First-principles data

With PBE, we obtain for a L10 MnNi(110) slab a surface formation energy of 2.27 J m-2.

With r2SCAN, we obtain for monoclinic Br3 O3 Sc1 Y2 [C2/m] a calculated band gap of 3.67 eV.

With r2SCAN, we obtain for hexagonal Zr3Nb2GaSi3 (zirconium niobium gallium silicide) [P63/mcm] a cell volume per atom of 17.3 Å3/atom.

With PBEsol, we obtain for In2O3: In2O3 with 1 Al, 1 N and 2 H added, and 1 In removed, in charge state −1, structure 3f11c4 an energy change from the start of -2.89 eV.